According to transition-state theory on ωB97M-V//r2SCAN+rVV10, the reaction OH* + EtOH → OEt* + H2O (EtOH = ethanol) on hydroxylated m-ZrO2(-111), bridging OH coverage 4.5 nm⁻² (surface cell area 1.33 nm², p = 10 Pa) (remark: r2SCAN+rVV10 missed its lab check on sticking probabilities; an upper limit; includes a rearrangement of the surface; no saddle was found) has a log10 of the net rate per site in s⁻¹ at 150 °C, ignoring competing reactions of 4.5, a log10 of the net rate per site in s⁻¹ at 250 °C, ignoring competing reactions of 4.5, a log10 of the net rate per site in s⁻¹ at 350 °C, ignoring competing reactions of 4.4 and a log10 of the net rate per site in s⁻¹ at 450 °C, ignoring competing reactions of 4.3.
According to r2SCAN+rVV10//rev-vdW-DF2, atomic phosphorus adsorbed as a layer on Si-terminated tetragonal MoSi2(112) (periodic surface cell of 1.24 square nanometres) (remark: not checked against measurements; the surface itself rearranges; lies above a mixture of thinner and denser layers in rev-vdW-DF2; may be far too high, as forms that rebuild the surface were set aside) has an average formation energy per adsorbed species at 12.1 per square nanometre, relative to PH3 and H2 in the gas phase of -0.37 eV.
According to r2SCAN+rVV10 on rescaled PBEsol geometries, the cobalt disilicide(335) surface (fluorite-type, no reconstruction, stepped surface with (111) terraces ending in a full Si-Co-Si layer, edge termination ranked third in stability by PBEsol at the midpoint of the chemical potential range, minimum coordination number 4 (on Co), Si-deficient by 1 atom per period with respect to the crystal and its terraces) (remark: not checked against measurements) has a workfunction of 4.7 eV.
At the transition-state theory on r2SCAN+rVV10 level, an isolated CH4 molecule on defect-free, free-standing hexagonal bilayer SiO2 (remark: not checked against measurements; rough, by a factor of ten or more; no tunnelling) shows a base-10 logarithm of the membrane-crossing rate per opening in s⁻¹ from the gas phase at 1 bar and 25 °C of -28.2, a log10 of the pre-exponential factor in s⁻¹ for permeation per pore from the gas at 1 bar and 25 °C of 2.7, a base-10 logarithm of the membrane-crossing rate per opening in s⁻¹ from the gas phase at 1 bar and 400 °C of -9.6 and a log10 of the pre-exponential factor in s⁻¹ for permeation per pore from the gas at 1 bar and 400 °C of 4.1.
At the r2SCAN level, an O atom (bonded to 4 In at 2.11 to 2.34 Å) in In2O3 in the amorphous phase (no defects, quench #3) (remark: such values missed their lab check; a learned potential made the glass) shows a ¹⁷O NMR quadrupolar coupling parameter C_Q of -1.82 MHz and an EFG asymmetry parameter η of 0.51.
At the r2SCAN + Boltzmann transport with a constant mean free path level, Pu2C3-type yttrium sesquicarbide (r2SCAN lattice parameters and atomic positions) (remark: not checked against measurements) shows a transverse orbital magnetoresistance Δρ/ρ at Bλ = 100 T nm (averaged over three axes) of 3.4 %, a transverse orbital magnetoresistance Δρ/ρ at Bλ = 1000 T nm (averaged over three axes) of 110 %, an ordinary (orbital) longitudinal magnetoresistance averaged over three axes at a field–mean-free-path product of 100 T nm of 0.91 % and an ordinary (orbital) longitudinal magnetoresistance averaged over three axes at a field–mean-free-path product of 1000 T nm of 10 %.
At the optB88-vdW//r2SCAN+rVV10 level, bis(cyclopentadienyl)dimethylhafnium adsorbed on TiN(111), with a full layer of O in the places of the next N, and H on one O in three (0.93 nm² cell) (remark: not checked against measurements) shows a molecular adsorption energy (negative if bound) of -1.09 eV.
At the r2SCAN-D4//ωB97X-D3(BJ) level, the gas-phase dissociative electron attachment e⁻ + SiMe(OEt)3 → Si(OEt)3⁻ + CH3 (remark: not checked against measurements) shows a minimum energy thermochemically required for the reaction at 0 K of 2.52 eV.
At the r2SCAN+rVV10 level, adsorbed HF on the clean (001) surface of C54-TiSi2 (coverage 0.64 × 10¹⁴ cm⁻², molecular state) (remark: the thin slab distorts; the surface is metastable, as it has a lower form) shows a closest bonding distance of adsorbate F to surface Ti of 2.19 Å and a largest change in F-H bond length on adsorption of 0.061 Å.
According to HSE06, defect complex of an indium vacancy and an added hydrogen atom near the a-HfO2/a-In3GaZn2O8 heterointerface (3.2 Å from interface 1 on the amorphous In3GaZn2O8 side) (remark: one site in one model; shallow levels aren't counted; includes a wider rearrangement of the stack) has a stable charge state at the VBM of amorphous In3GaZn2O8 of 2 e and an equilibrium defect charge in the n-type limit, E_F = E_C of amorphous In3GaZn2O8 of -2 e.
At the rev-vdW-DF2 level, Ni(111) with adsorbed CH3CHCHC (remark: this method missed its lab check) shows a reaction energy of formation from gaseous CH4 and gaseous H2 of 3.57 eV.
According to transition-state theory on rev-vdW-DF2//r2SCAN+rVV10, the reaction O-H* + MoO2Cl2 → O-MoO2Cl* + HCl at a full inhibitor layer of methanethiol (bound by MeSH + OH* → CH3S* + H2O; 4.5 per nm²), less one molecule per cell, on a-Al2O3 with a surface OH coverage of 7.2 per nm² (surface cell area 1.11 nm², p = 10 Pa) (remark: not checked against measurements; an unconfirmed saddle; one patch of a glass that a learned potential made; the separated products may be too high; the slab has a lower form; with estimated vibrations) has a log10 of the net rate per site in s⁻¹ at 250 °C, ignoring competing reactions of -3.5, a log10 of the net rate per site in s⁻¹ at 400 °C, ignoring competing reactions of -3.2 and a log10 of the net rate per site in s⁻¹ at 550 °C, ignoring competing reactions of -2.9.
According to LDA on r2SCAN+rVV10 geometries, a freestanding (011)-oriented Hf0.5Zr0.5O2 thin film 8 cation layers thick, cut from the ferroelectric orthorhombic Pca2_1 phase (c as the polar axis, Hf layers alternating with Zr layers, each surface carrying 3 adsorbed NH3 per 37 Å²) (remark: not checked against measurements; includes the effect of the field from its faces' net charge; rough, as the bare film leaves this phase) has a ΔE_ads per NH3 vs. the bare slab (exothermic if negative) of -1.057 eV.
At the PBE0-D3(BJ)//ωB97X-D3(BJ) level, gaseous SiF3(StBu) (name: (tert-butanethiolato)trifluorosilane) (remark: not checked against measurements) shows a vertical ionisation energy (VIE) of 9.68 eV, an adiabatic IE of 9.25 eV, an adiabatic electron affinity (optimised anion fragmented but still loosely held together) of 0.99 eV and an anion vertical detachment energy (anion consists of loosely bound fragments) of 3.48 eV.
At the binary-encounter-Bethe (BEB) theory on Hartree-Fock orbitals with an ωB97M-V threshold level, gaseous Pt(PF3) (name: (trifluorophosphine)platinum) (remark: not checked against measurements; its ionization threshold is unsure; Hartree-Fock's electronic state may differ from DFT's) shows a total electron impact ionisation cross-section at 70 eV of 11.3 Å², a total electron impact ionisation cross-section at 100 eV of 11.6 Å², a total electron impact ionisation cross-section at 200 eV of 9.94 Å², a total electron impact ionisation cross-section at 500 eV of 6.28 Å² and a total electron impact ionisation cross-section at 1000 eV of 3.92 Å².
According to r2SCAN ΔSCF, a Zn atom (neighbours O at 1.94, 2.00, 2.01 and 2.11 Å; nearest metal Zn at 2.87 Å) in amorphous In-Ga-Zn oxide (In:Ga:Zn = 1:3:6) (defect-free, quenched sample 4) (remark: not checked against measurements; a learned potential made the glass) has a Zn 2p BE shift vs. mean Zn BE of the defect-free film of 0.53 eV.
According to HSE06-D3(BJ)//r2SCAN+rVV10, the reaction MoO2Br2 → MoO2Br* + Br* on amorphous TiO2 with 4.1 OH per nm² (1.46 nm² cell) (remark: not checked against measurements; one patch of a glass that a learned potential made) has an adsorbed-product state energy with respect to the isolated reactants of -1.47 eV.
According to a collision-limit estimate on r2SCAN-D4//PBE0-D3(BJ), the gas-phase reaction InI3 → InI2 + I (remark: not checked against measurements) has a log10(k∞,max/s⁻¹) at 200 °C of -8.9, a log10(k∞,max/s⁻¹) at 300 °C of -4.3 and a log10(k∞,max/s⁻¹) at 400 °C of -1.1.
According to r2SCAN+rVV10, InMe3 adsorbed on bare Ir(111) (coverage 0.98 per nm², reacted: split into InCH3 (on Ir) and 2 × CH3 (on Ir), 2 In-C bonds opened) (remark: this method missed its lab check) has a reaction energy for chemisorption from the gas, with reaction at the surface (negative = exothermic) of -3.75 eV.
At the harmonic transition-state theory on rev-vdW-DF2 level, the reaction Co(tmeda)(C2H4)Cl* → Co(tmeda)Cl* + C2H4* on Al/Co-terminated CoAl(110) (tmeda: tetramethylethylenediamine) (remark: this method missed its lab check on barriers) shows a base-10 logarithm of the per-site reverse rate constant in s⁻¹ at 300 °C and unit coverages of 3.3.
According to r2SCAN, an In atom (bonded to 5 O; 3.37 Å from the defect) at interstitial H (charge -1; as H on metal; nearest metals Ga at 1.5 Å, Ga at 2.6 Å, Ga at 2.9 Å, In at 2.9 Å and In at 3.3 Å) in amorphous In-Ga oxide (In:Ga = 2:1) (remark: such values missed their lab check, which had only other elements; a learned potential made the glass; usually not the lowest form at this charge; includes a lasting rearrangement of the glass; the sign means little, as η is near 1) has a ¹¹⁵In quadrupole coupling C_Q (eQV_zz/h) of -138 MHz and an EFG asymmetry parameter η of 0.93.
At the r2SCAN level, a Zn atom (bonded to 4 O and 1 H; to 4 O without the defect; 1.93 Å from the defect) at an O vacancy holding one H (charge +1; as H on metal; the missing O was bonded to 1 In and 3 Zn; nearest metals Zn at 1.9 Å, In at 1.9 Å, Zn at 2.1 Å, Zn at 2.6 Å and Zn at 3.3 Å) in amorphous ternary oxide containing indium and zinc in a mole ratio of 1 to 1 (remark: not checked against measurements; a learned potential made the glass; without the cell's charged background, about 0.2 eV higher per unit of positive charge; with the core hole its sign may differ) shows an initial-state zinc 1s core-electron binding energy minus its mean value in the film without defects of 0.57 eV and a Zn 1s binding energy shift in the initial-state approximation, relative to the same atom without the defect of 0.68 eV.
At the CCSD(T)//ωB97X-D3(BJ) level, gaseous As(NH2) (name: amidoarsenic) (remark: not checked against measurements) shows an anion vertical electron detachment energy (VEDE) of 0.73 eV.
According to r2SCAN+rVV10 on rescaled rev-vdW-DF2 geometries, a substitutional W atom in the topmost atomic layer of the stepped Mo(321) surface (remark: the same calculation in rev-vdW-DF2 missed its lab check on pure metals) has an E_sub (W replacing Mo, solid W and Mo as references) of 0.37 eV and a seg. energy (ref. like site at depth 4.0 Å, negative favors this site) of 0.36 eV.